Calculated properties

## zinc-blende tin monocarbide (space group F4̄3m), (110) facet, 8.9 Å film, hydrogen-capped
DFT-r2SCAN results
remark: doubtful: it includes the strain energy of another functional's geometry
surface formation energy with respect to the bulk and H₂ molecules: -0.167 J m-2

## PdPtTe2 (space group P21/m)
PET-OMat-S (machine-learned potential) results
Voigt–Reuss–Hill shear modulus: 16.29 GPa
E_VRH: 43.74 GPa